Calculated properties

CaMgY2O8 in Cm by LAK (remark: doubtful: it includes the strain energy of another functional's geometry) → CaYO$_{4}$–MgYO$_{4}$ mixing energy (Cm endmembers as reference) -5.481 meV/atom